When the initial uptake of tetraisopropoxohafnium with no inhibitor on bare cubic TaN(100), distorted versus amorphous SiO2 with 4.1 OH per nm² (P_prec = 10 Pa) is calculated with transition-state theory on optB88-vdW//r²SCAN+rVV10 (no better than guessing on published processes) (remark: r2SCAN+rVV10 missed its lab check on sticking probabilities; first steps on ideal surfaces, not a film's selectivity; one patch of a glass that a learned potential made; the slab has a lower form; this approach missed its lab check on selectivity; uptake on TaN(100) may be too high), the log10 of the uptake rate on TaN(100) over that on SiO2 (150 °C) is 0.0, the log10 of the uptake rate on TaN(100) over that on SiO2 (250 °C) is 0.0 and the log10 of the uptake rate on TaN(100) over that on SiO2 (350 °C) is 0.0.